First-principles data

Formula & Case & Theory & Remark & Result \\
\hline
the aqueous cleavage of the Zn-O bond of Zn(OH)(H2O)2-OIn(OH)2(H2O) (a cluster model of an oxide of In, Ga, Zn or Sn, such as IGZO or ITO) by H3PO4 & 3 further explicit waters, etchant at 1 mol/L, a path on which the metal first binds the new group & ωB97M-V/C-PCM//B3LYP-D4 & this method missed its lab check; includes the metal's uptake of water; the metal may hold too few waters; forms with a further bridge, which can be much lower, were left out & Gibbs energy of the reactant complex relative to the separated reactants (25 °C) -29.2 kJ/mol; Gibbs energy of the first transition state relative to the separated reactants (Zn-O forms, 25 °C) -40.6 kJ/mol; Gibbs energy of the intermediate relative to the separated reactants (with the bond whole and a new group other than water on the metal, 25 °C) -77.4 kJ/mol; Gibbs energy of the second transition state relative to the separated reactants (Zn-O breaks, 25 °C) -51.8 kJ/mol; Gibbs energy of the product complex relative to the separated reactants (25 °C) -52.3 kJ/mol \\
the aqueous cleavage of the In-P bond of In(OH)2(H2O)-PH2 (a cluster model of InP) by water & 1 further explicit water, in pure water, hydrolysis & r²SCAN-D4/SMD//B3LYP-D4 & this method missed its lab check; includes the metal's uptake of water; the metal may hold too few waters & Gibbs energy of the reactant complex relative to the separated reactants (25 °C) -5.2 kJ/mol; Gibbs energy of the first transition state relative to the separated reactants (3 H transfers, 25 °C) 74.0 kJ/mol; Gibbs energy of the intermediate relative to the separated reactants (with the bond whole and no new group other than water on the metal, 25 °C) 31.5 kJ/mol; Gibbs energy of the product complex relative to the separated reactants (25 °C) 43.5 kJ/mol \\
aqueous cleavage of the Si-O bond of Si(OH)-O at a corner of the prism Si6O9, on the edge between its two triangles, whose other corners bear H (a cluster model of SiO2) by water & 3 further explicit waters, in pure water, associative path & r²SCAN-D4/SMD//B3LYP-D4 & this method missed its lab check & Gibbs energy of the reactant complex relative to the separated reactants (25 °C) 10.9 kJ/mol; Gibbs energy of the first transition state relative to the separated reactants (Si-O forms, 25 °C) 46.5 kJ/mol; Gibbs energy of the first intermediate relative to the separated reactants (adduct, 25 °C) 39.7 kJ/mol; Gibbs energy of the second intermediate relative to the separated reactants (adduct, 25 °C) 63.4 kJ/mol; Gibbs energy of the third transition state relative to the separated reactants (Si-O breaks and 2 H transfers, 25 °C) 84.1 kJ/mol; Gibbs energy of the product complex relative to the separated reactants (25 °C) 4.2 kJ/mol \\
water-induced Ge–H bond rupture in Ge(GeH$_3$)$_2$(SiH$_3$)–H, a cluster model for SiGe, in aqueous solution & 3 further explicit waters, in pure water, direct path with no adduct & ωB97M-V/SMD//B3LYP-D4 & this method missed its lab check & Gibbs energy of the reactant complex relative to the separated reactants (25 °C) 21.5 kJ/mol; Gibbs energy of the transition state relative to the separated reactants (Ge-O forms, Ge-H breaks and 4 H transfers, 25 °C) 195.3 kJ/mol; Gibbs energy of the product complex relative to the separated reactants (25 °C) 26.2 kJ/mol \\
aqueous cleavage of the Sn-O bond of Sn(OH)3-OIn(OH)2(H2O) (a cluster model of an oxide of In, Ga, Zn or Sn, such as IGZO or ITO) by H3PO4 & 3 further explicit waters, etchant at 1 mol/L, a path on which the metal first binds the new group & ωB97M-V/C-PCM//B3LYP-D4 & this method missed its lab check; includes the metal's uptake of water; the metal may hold too few waters; forms with a further bridge, which can be much lower, were left out & Gibbs energy of the reactant complex relative to the separated reactants (25 °C) -111.9 kJ/mol; Gibbs energy of the first transition state relative to the separated reactants (Sn-O forms, 25 °C) -78.4 kJ/mol; Gibbs energy of the first intermediate relative to the separated reactants (with the bond whole and a new group other than water on the metal, 25 °C) -119.6 kJ/mol; Gibbs energy of the second transition state relative to the separated reactants (Sn-O forms, 25 °C) -106.4 kJ/mol; Gibbs energy of the second intermediate relative to the separated reactants (with the bond whole and a new group other than water on the metal, 25 °C) -137.6 kJ/mol; Gibbs energy of the third transition state relative to the separated reactants (Sn-O breaks, 25 °C) -70.5 kJ/mol \\
aqueous InCl$_2$(H$_2$O)-NH$_2$ + OH⁻ reaction (In–N cleavage, InN cluster model) & 3 further explicit waters, etchant at 1 mol/L, hydrolysis & ωB97M-V/C-PCM//B3LYP-D4 & this method missed its lab check; includes the metal's uptake of water; the metal may hold too few waters & Gibbs energy of the reactant complex relative to the separated reactants (25 °C) -61.2 kJ/mol; Gibbs energy of the transition state relative to the separated reactants (In-N breaks, 25 °C) -17.4 kJ/mol; Gibbs energy of the product complex relative to the separated reactants (25 °C) -22.7 kJ/mol \\
Zr–O bond cleavage in ZrF$_3$-OZr(OH)$_3$ (a cluster model of ZrO$_2$) by HF together with H$_3$O⁺ in aqueous solution & 3 further explicit waters, etchant at 1 mol/L, its parts already together, a path on which the metal first binds the new group & r²SCAN-D4/SMD//B3LYP-D4 & this method missed its lab check; includes the metal's uptake of water; the metal may hold too few waters; forms with a further bridge, which can be much lower, were left out & Gibbs energy of the reactant complex relative to the separated reactants (25 °C) -127.3 kJ/mol; Gibbs energy of the first transition state relative to the separated reactants (Zr-F forms, 25 °C) -86.9 kJ/mol; Gibbs energy of the first intermediate relative to the separated reactants (with the bond whole and a new group other than water on the metal, 25 °C) -159.2 kJ/mol; Gibbs energy of the second transition state relative to the separated reactants (2 H transfers, 25 °C) -119.9 kJ/mol; Gibbs energy of the second intermediate relative to the separated reactants (with the bond whole and a new group other than water on the metal, 25 °C) -126.3 kJ/mol; Gibbs energy of the third transition state relative to the separated reactants (Zr-O breaks, 25 °C) -104.9 kJ/mol \\
Si-Ge bond breaking by H2O, with assistance from NH$_3$, in the water-solvated SiH$_2$(GeH$_3$)-GeH$_3$ cluster model of SiGe & 3 further explicit waters, etchant at 1 mol/L, direct path with no adduct & ωB97M-V/SMD//B3LYP-D4 & this method missed its lab check & Gibbs energy of the reactant complex relative to the separated reactants (25 °C) 28.7 kJ/mol; Gibbs energy of the first transition state relative to the separated reactants (Si-O forms, Si-Ge breaks and H transfer, 25 °C) 78.0 kJ/mol; Gibbs energy of the intermediate relative to the separated reactants (with the bond broken and a new group on the center, 25 °C) 47.2 kJ/mol; Gibbs energy of the second transition state relative to the separated reactants (H transfer, 25 °C) 58.5 kJ/mol; Gibbs energy of the product complex relative to the separated reactants (25 °C) -27.6 kJ/mol \\